compound, symmetry, case, theory, remark, result
Co2PdSi3Ti3, #38, -, MS0, doubtful: it includes the strain energy of another functional's geometry, formation energy -0.72 eV per atom
ordered CaAuAs0.5Sb0.5, #156, (0001)-plane biaxial strain: +3%, N12-SX, -, calculated band gap 0.00 eV